| Crystal | Symmetry | Case | measured | Method | Result |
|---|---|---|---|---|---|
| In<sub>2</sub>SbSe<sub>5</sub> | Cmmm | - | - | r2SCAN+rVV10 | density 6.25 g/cm³; energy above competing phases 119 meV/atom; cohesive energy 3.10 eV/atom; states at Fermi level 0.27 per eV per atom |
| Hf<sub>7</sub>Si | Pca2<sub>1</sub> | - | - | r2SCAN | density 12.62 g/cm³; energy above competing phases 69 meV/atom; cohesive energy 6.38 eV/atom; states at Fermi level 0.71 per eV per atom |
| CN<sub>3</sub>P | R32 | - | - | r2SCAN+rVV10 | density 2.81 g/cm³; energy above competing phases 259 meV/atom; cohesive energy 5.13 eV/atom |
| F<sub>6</sub>OSiTi | P2<sub>1</sub> | - | - | r2SCAN+rVV10 | density 2.92 g/cm³; energy above competing phases 21 meV/atom; cohesive energy 5.46 eV/atom |
| AuCrF<sub>3</sub> | P4/mmm | - | - | r2SCAN+U | density 7.77 g/cm³; energy above competing phases 676 meV/atom; states at Fermi level 0.22 per eV per atom |
| BaO (barium oxide) | P6<sub>3</sub>mc | - | BaO (Fm-3m): cohesive energy = 241 kcal/mol (298 K); BaO (rock salt, Fm-3m): density = 6.001 g/cm³ (296 K, X-ray density) | r2SCAN | density 4.89 g/cm³; energy above competing phases 83 meV/atom; cohesive energy 5.12 eV/atom |
| Pt8Si3 | Pm-3m | - | - | r2SCAN | density 15.65 g/cm³; cohesive energy 6.05 eV/atom; states at Fermi level 0.347 per eV per atom |
| CaS<sub>4</sub>Y<sub>2</sub> | I-4m2 | - | CaS4Y2 (Yb3S4 type, Pnma): density = 3.48 g/cm³ (low-temperature modification, X-ray) | r2SCAN+rVV10 | density 3.37 g/cm³; energy above competing phases 83 meV/atom; cohesive energy 5.68 eV/atom |
| Al<sub>2</sub>C<sub>3</sub>MgSi | Pnma | - | - | r2SCAN | density 3.07 g/cm³; energy above competing phases 38 meV/atom; cohesive energy 5.38 eV/atom |
| Ag<sub>2</sub>O<sub>6</sub>SbTa | C2/m | - | - | r2SCAN+rVV10 | density 8.62 g/cm³; energy above competing phases 17 meV/atom; cohesive energy 5.17 eV/atom |
| LiMnTe<sub>2</sub> | Pbcn | - | - | r2SCAN | density 5.60 g/cm³; cohesive energy 3.03 eV/atom; states at Fermi level 0.32 per eV per atom |
| Mn<sub>2</sub>O<sub>3</sub> (manganese sesquioxide) | C2/c | - | Mn2O3 (phase not stated): density = 4.8 g/cm³ | r2SCAN+U | density 5.06 g/cm³; energy above competing phases 42 meV/atom |
| GaMoO<sub>2</sub> | P-1 | - | - | r2SCAN | density 7.23 g/cm³; energy above competing phases 86 meV/atom; cohesive energy 5.17 eV/atom; states at Fermi level 0.18 per eV per atom |
| LaCo2Ni3 | Pmma | - | - | r2SCAN | density 8.33 g/cm³; energy above competing phases 93 meV/atom; cohesive energy 4.64 eV/atom; states at Fermi level 0.62 per eV per atom |
| Os<sub>2</sub>TaZr | Pm-3m | - | - | r2SCAN | density 16.25 g/cm³; energy above competing phases 73 meV/atom; cohesive energy 7.91 eV/atom; states at Fermi level 0.87 per eV per atom |
| SiTa<sub>7</sub> | P6<sub>3</sub>/mmc | - | - | r2SCAN | density 15.30 g/cm³; energy above competing phases 190 meV/atom; cohesive energy 7.60 eV/atom; states at Fermi level 1.06 per eV per atom |
| CaNi<sub>2</sub> | I4<sub>1</sub>/amd | - | - | r2SCAN | density 4.92 g/cm³; cohesive energy 3.78 eV/atom; states at Fermi level 0.802 per eV per atom |
| Hg<sub>2</sub>Pd | P4/mmm | - | - | r2SCAN+rVV10 | density 12.92 g/cm³; cohesive energy 2.15 eV/atom; states at Fermi level 0.469 per eV per atom |
| O<sub>2</sub>Y | I4/mmm | - | - | r2SCAN | density 5.22 g/cm³; energy above competing phases 235 meV/atom; cohesive energy 6.26 eV/atom; states at Fermi level 0.20 per eV per atom |
| MgO<sub>6</sub>Ti<sub>3</sub> | R-3 | - | - | r2SCAN | density 4.23 g/cm³; energy above competing phases 12 meV/atom; cohesive energy 6.47 eV/atom |
| Ca<sub>2</sub>CuMo | Cmcm | - | - | r2SCAN | density 3.65 g/cm³; energy above competing phases 86 meV/atom; cohesive energy 3.40 eV/atom; states at Fermi level 0.68 per eV per atom |
| Pt<sub>3</sub>S<sub>4</sub>Zn | P-43n | - | - | r2SCAN+rVV10 | density 9.57 g/cm³; cohesive energy 4.65 eV/atom |
| La2SbO5 | P21/c | no spin | - | r2SCAN+rVV10 | density 6.41 g/cm³; cohesive energy 6.16 eV/atom |
| Mn3CoGe2 | P-6m2 | - | - | r2SCAN | density 7.51 g/cm³; energy above competing phases 96 meV/atom; cohesive energy 3.82 eV/atom; states at Fermi level 0.47 per eV per atom |
| BaO<sub>5</sub>Sb<sub>2</sub>Zn | Pnma | - | - | r2SCAN | density 5.47 g/cm³; energy above competing phases 70 meV/atom; cohesive energy 4.37 eV/atom |
| CrCu<sub>4</sub>Se<sub>5</sub> | P-3m1 | - | - | r2SCAN+rVV10 | density 6.03 g/cm³; energy above competing phases 33 meV/atom; cohesive energy 3.71 eV/atom; states at Fermi level 0.43 per eV per atom |
| FeN<sub>6</sub>Ta<sub>3</sub> | Ia-3 | - | - | r2SCAN | density 9.97 g/cm³; energy above competing phases 89 meV/atom; cohesive energy 6.69 eV/atom |
| Cr<sub>2</sub>Se<sub>6</sub>ZnZr | Pmma | - | - | r2SCAN+rVV10 | density 5.50 g/cm³; energy above competing phases 21 meV/atom; cohesive energy 4.19 eV/atom |
| LaCuSiTe4 | P4/nmm | - | - | r2SCAN+rVV10 | density 6.06 g/cm³; energy above competing phases 286 meV/atom; cohesive energy 3.79 eV/atom; states at Fermi level 0.39 per eV per atom |
| nine-layer rhombohedral barium ruthenate | - | - | - | r2SCAN | density 6.89 g/cm³; energy above competing phases -25 meV/atom; cohesive energy 5.41 eV/atom; states at Fermi level 0.19 per eV per atom |
| Fe<sub>2</sub>Mg<sub>2</sub>O<sub>12</sub>Ru<sub>2</sub>Sn | C2/m | - | - | r2SCAN | density 5.45 g/cm³; energy above competing phases 175 meV/atom; cohesive energy 4.91 eV/atom |
| AuGaHfO<sub>3</sub> | R-3m | - | - | r2SCAN | density 9.71 g/cm³; energy above competing phases 262 meV/atom; cohesive energy 5.77 eV/atom; states at Fermi level 0.06 per eV per atom |